First-principles data

Crystal; Space group; Functional; Net magnetic moment [μB per atom]
orthorhombic MgZnSnO₄; Imma, no. 74; r²SCAN+rVV10; 0.00